{"formula": "zirconium silicate (ZrSiO4)", "sg": "Imm2", "case": "under -1.5% of biaxial strain in the (110) plane (on the ordered crystal's own axes)", "xc": "PBEsol", "lattice parameter along the a axis [Å]": 5.742, "lattice parameter b [Å]": 5.946, "lattice parameter c [Å]": 8.120}
{"formula": "HfZrTi2N4", "sg": "Pmmm", "xc": "PBEsol", "lattice parameter along the a axis [Å]": 3.107, "lattice parameter b [Å]": 4.383, "lattice parameter c [Å]": 6.219}
{"formula": "MgZn3O4", "sg": "Cm", "case": "Sn substituting for Zn (site 2 of 3), 1 in 12", "xc": "PBE", "lattice parameter along the a axis [Å]": 12.17, "lattice parameter b [Å]": 3.310, "lattice parameter c [Å]": 5.713, "⟨d⟩ from the doped site to its 4 NNs [Å]": 2.215, "per-atom volume change ΔV/V_0 [%]": 3.184}
{"formula": "Li9Al4", "sg": "P-1", "case": "substitutional Si impurity at the Al site (Si_{Al}) (site 2 of 2), 1 in 8", "xc": "PBE", "lattice parameter along the a axis [Å]": 4.412, "lattice parameter b [Å]": 5.329, "lattice parameter c [Å]": 9.546, "⟨d⟩ from the doped site to its 14 NNs [Å]": 2.903, "per-atom volume change ΔV/V_0 [%]": -2.204}
{"formula": "IrCo", "case": "(001) film, about 9 Å thick ({311} on the underlying cubic axes)", "xc": "PBEsol", "lattice parameter along the a axis [Å]": 2.634, "lattice parameter b [Å]": 8.591, "mean nearest-neighbor separation [Å]": 2.480, "distance between the outermost atomic planes [Å]": 7.239}
{"formula": "pyrite-type PtSb2", "sg": "Pa-3", "case": "Au substituting for Pt, 1 in 8", "xc": "r2SCAN", "lattice parameter along the a axis [Å]": 6.530, "⟨d⟩ from the doped site to its 6 NNs [Å]": 2.767, "per-atom volume change ΔV/V_0 [%]": 1.322}
{"formula": "ZrN", "sg": "P63/mmc", "xc": "PBEsol", "lattice parameter along the a axis [Å]": 3.170, "lattice parameter c [Å]": 5.642, "ρ [g/cm³]": 7.117, "mean nearest-neighbor separation [Å]": 2.311, "minimum atomic pair distance r_min [Å]": 2.311, "measured": "ZrN (Fm-3m): density 7.32 g/cm³ (theoretical density)"}
{"formula": "WTeS", "sg": "C2/m", "case": "substitutional In impurity at the W site (In_{W}) (site 2 of 2), 12.5% In", "xc": "PBE+D3(BJ)", "lattice parameter along the a axis [Å]": 27.15, "lattice parameter b [Å]": 3.369, "lattice parameter c [Å]": 5.730, "⟨d⟩ from the doped site to its 3 NNs [Å]": 2.520, "per-atom volume change ΔV/V_0 [%]": 3.183}
{"formula": "tin dioxide (SnO2)", "sg": "P6_3mc", "xc": "r2SCAN+D3(BJ)", "lattice parameter along the a axis [Å]": 3.206, "lattice parameter c [Å]": 8.671, "ρ [g/cm³]": 6.484, "mean nearest-neighbor separation [Å]": 2.094, "average layer-to-layer distance [Å]": 4.336, "measured": "SnO2 (tetragonal, P42/mnm): density 7 g/cm³"}
{"formula": "tellurium (Te)", "sg": "Pm-3m", "xc": "PBE", "lattice parameter along the a axis [Å]": 3.192, "ρ [g/cm³]": 6.517, "mean nearest-neighbor separation [Å]": 3.192, "minimum atomic pair distance r_min [Å]": 3.192, "measured": "Te (hexagonal (trigonal symmetry), P3121): density 6.24 g/cm³ (298 K)"}
{"formula": "InGaPAs", "sg": "P3m1", "xc": "PBE", "lattice parameter along the a axis [Å]": 4.129, "lattice parameter c [Å]": 6.797}
{"formula": "SnSi5C6", "sg": "P3m1", "case": "N substituting for C (site 3 of 6), 5.56% N", "xc": "PBEsol", "lattice parameter along the a axis [Å]": 3.156, "lattice parameter c [Å]": 15.53, "⟨d⟩ from the doped site to its 4 NNs [Å]": 1.930, "per-atom volume change ΔV/V_0 [%]": -0.582}
{"formula": "ZrSSe", "sg": "P1", "xc": "rVV10", "lattice parameter along the a axis [Å]": 6.516, "lattice parameter b [Å]": 7.110, "lattice parameter c [Å]": 7.111}
{"formula": "Mg2SnSiN4", "sg": "I-4", "case": "substitutional Sb impurity at the Mg site (Sb_{Mg}) (site 1 of 2), 1 in 8", "xc": "PBEsol", "lattice parameter along the a axis [Å]": 4.790, "lattice parameter c [Å]": 8.755, "⟨d⟩ from the doped site to its 4 NNs [Å]": 2.321, "per-atom volume change ΔV/V_0 [%]": 2.875}
{"formula": "AgTlTe", "sg": "Pnma", "case": "substitutional Bi impurity at the Te site (Bi_{Te}), 1 in 8", "xc": "r2SCAN", "lattice parameter along the a axis [Å]": 8.856, "lattice parameter b [Å]": 4.884, "lattice parameter c [Å]": 7.903, "⟨d⟩ from the doped site to its 4 NNs [Å]": 2.909, "per-atom volume change ΔV/V_0 [%]": -0.055}
{"formula": "TaMoCN", "sg": "P3m1", "case": "substitutional O impurity at the N site (O_{N}) (next to 6 Mo), 25% O", "xc": "PBE", "lattice parameter along the a axis [Å]": 2.942, "lattice parameter c [Å]": 11.64, "⟨d⟩ from the doped site to its 6 NNs [Å]": 2.320, "per-atom volume change ΔV/V_0 [%]": 0.942}
{"formula": "SmY", "sg": "P-6m2", "xc": "PBEsol", "lattice parameter along the a axis [Å]": 3.579, "lattice parameter c [Å]": 11.59}
{"formula": "In2SbBi", "sg": "P4mm", "case": "substitutional Sn impurity at the Bi site (Sn_{Bi}), 1 in 8", "xc": "PBE+D3(BJ)", "lattice parameter along the a axis [Å]": 4.889, "lattice parameter c [Å]": 4.730, "⟨d⟩ from the doped site to its 4 NNs [Å]": 3.132, "per-atom volume change ΔV/V_0 [%]": -1.024}
{"formula": "antimony(III) telluride (Sb2Te3)", "sg": "R-3m", "xc": "PBE+D3(BJ)", "lattice parameter along the a axis [Å]": 4.272, "lattice parameter c [Å]": 29.87, "ρ [g/cm³]": 6.610, "mean nearest-neighbor separation [Å]": 3.034, "average layer-to-layer distance [Å]": 9.956, "measured": "a = 4.25, c = 30.4 Å (tellurantimony, tellurobismuthite type), density 6.57 g/cm³"}
{"formula": "Ga5AlN6", "sg": "P31m", "xc": "PBE", "lattice parameter along the a axis [Å]": 5.547, "lattice parameter c [Å]": 5.211}
{"formula": "Cd3ZnTe4", "sg": "P-43m", "case": "Cl substituting for Te, 1 in 16", "xc": "PBE", "lattice parameter along the a axis [Å]": 6.494, "⟨d⟩ from the doped site to its 4 NNs [Å]": 2.889, "per-atom volume change ΔV/V_0 [%]": 0.363}
{"formula": "YAlO3", "sg": "R-3c", "xc": "PBE", "lattice parameter along the a axis [Å]": 5.312, "lattice parameter c [Å]": 12.77, "ρ [g/cm³]": 5.235, "mean nearest-neighbor separation [Å]": 1.978, "minimum atomic pair distance r_min [Å]": 1.911, "measured": "YAlO3 (orthorhombic perovskite, Pnma): density 5.35 g/cm³"}
{"formula": "AuAlC2N4", "sg": "C2/m", "xc": "PBE", "lattice parameter along the a axis [Å]": 9.767, "lattice parameter b [Å]": 3.167, "lattice parameter c [Å]": 6.372, "ρ [g/cm³]": 5.135, "mean nearest-neighbor separation [Å]": 1.421, "lattice angle β of the conventional cell [degrees]": 94.06}
{"formula": "Ga2AlAs3", "sg": "P3m1", "xc": "PBEsol", "lattice parameter along the a axis [Å]": 4.024, "lattice parameter c [Å]": 9.846}
{"formula": "Pt2Ni6GeSi7", "sg": "Pm", "xc": "PBE", "lattice parameter along the a axis [Å]": 5.321, "lattice parameter b [Å]": 3.432, "lattice parameter c [Å]": 11.59, "lattice angle β of the conventional cell [degrees]": 90.28}
{"formula": "2H-silicon carbide", "case": "substitutional B impurity at the Si site (B_{Si}), under -0.75% of biaxial strain in the (0001) plane, 1 in 18", "xc": "PBEsol", "lattice parameter along the a axis [Å]": 3.052, "lattice parameter c [Å]": 5.042, "⟨d⟩ from the doped site to its 4 NNs [Å]": 1.740, "per-atom volume change ΔV/V_0 [%]": -0.579}
{"formula": "MgZn5O6", "sg": "P-3m1", "case": "Al substituting for Zn (site 3 of 3), 20% Al", "xc": "PBE", "lattice parameter along the a axis [Å]": 2.989, "⟨d⟩ from the doped site to its 6 NNs [Å]": 2.012}
{"formula": "La2FeAlO6", "sg": "R-3", "xc": "PBEsol", "lattice parameter along the a axis [Å]": 5.472, "lattice parameter c [Å]": 13.19}
{"formula": "zinc-blende Sn0.5Ge0.5", "case": "substitutional Ga impurity at the Sn site (Ga_{Sn}), 1 in 16", "xc": "PBEsol", "lattice parameter along the a axis [Å]": 6.086, "⟨d⟩ from the doped site to its 4 NNs [Å]": 2.476, "per-atom volume change ΔV/V_0 [%]": -1.494}
{"formula": "RuNiGeSi", "sg": "P21", "xc": "PBEsol", "lattice parameter along the a axis [Å]": 4.638, "lattice parameter b [Å]": 4.641, "lattice parameter c [Å]": 4.691, "ρ [g/cm³]": 8.566, "mean nearest-neighbor separation [Å]": 2.401, "lattice angle β of the conventional cell [degrees]": 90.40}
{"formula": "hexagonal close-packed osmium", "case": "substitutional Ag (Ag_{Os}), 1 in 36", "xc": "PBE", "lattice parameter along the a axis [Å]": 2.755, "lattice parameter c [Å]": 4.363, "⟨d⟩ from the doped site to its 12 NNs [Å]": 2.775, "per-atom volume change ΔV/V_0 [%]": 0.459}
{"formula": "ScInAl4N6", "sg": "Cm", "case": "substitutional Pb impurity at the Al site (Pb_{Al}) (site 2 of 2), 1 in 12", "xc": "PBEsol", "lattice parameter along the a axis [Å]": 5.685, "lattice parameter b [Å]": 9.872, "lattice parameter c [Å]": 5.201, "⟨d⟩ from the doped site to its 4 NNs [Å]": 2.253, "per-atom volume change ΔV/V_0 [%]": 3.850}